Calculated properties

Calculations on Br-doped In$_2$O$_3$ (Ia-3, 4.17% of O sites substituted, 1.9×10²¹ cm⁻³) (periodic array of neutral dopants, at the undoped r2SCAN lattice, no spin-orbit coupling) with TASK on r2SCAN geometries (remark: the same calculation in HSE06 missed its lab check) yield a rise of the absorption edge (undoped host with as many electrons in rigid bands) of 1.623 eV, an optical effective mass (undoped host with as many electrons in rigid bands) of 0.461 m_e and a unscreened plasma energy (undoped host with as many electrons in rigid bands) of 2.39 eV. Calculations on CdS:Al (wurtzite, P63mc) with Al_Cd on 6.25% of the Cd sublattice, 1.2×10²¹ cm⁻³ (periodic array of neutral dopants, at the undoped r2SCAN+rVV10 lattice, no spin-orbit coupling) with TASK on r2SCAN geometries (remark: the same calculation in HSE06 missed its lab check) yield a rise of the absorption edge (undoped host with as many electrons in rigid bands) of 1.312 eV, an optical effective mass (undoped host with as many electrons in rigid bands) of 0.530 m_e and a unscreened plasma energy (undoped host with as many electrons in rigid bands) of 1.80 eV. Calculations on In-doped MgZnO$_2$ (Pmc2₁), 12.5% In_Mg, 2.6×10²¹ cm⁻³ (ordered alloy, periodic array of neutral dopants, at the undoped r2SCAN lattice, no spin-orbit coupling) with LAK on r2SCAN geometries (remark: the same calculation in HSE06 missed its lab check) yield a rise of the absorption edge (undoped host with as many electrons in rigid bands) of 1.577 eV, an optical effective mass (undoped host with as many electrons in rigid bands) of 0.596 m_e and a unscreened plasma energy (undoped host with as many electrons in rigid bands) of 2.47 eV. Calculations on gallium-doped Zn$_2$SnO$_4$ (P$_{4122}$) with Ga substituting on 3.12% of Zn sites (7.7×10²⁰ cm⁻³) (periodic array of neutral dopants, site beside 6 O, at the undoped r2SCAN lattice, site symmetry 2, no spin-orbit coupling) with LAK on r2SCAN geometries (remark: the same calculation in HSE06 missed its lab check; another form is close in energy, and other methods may prefer it) yield a rise of the absorption edge (undoped host with as many electrons in rigid bands) of 0.942 eV, an optical effective mass (undoped host with as many electrons in rigid bands) of 0.400 m_e and a unscreened plasma energy (undoped host with as many electrons in rigid bands) of 1.63 eV.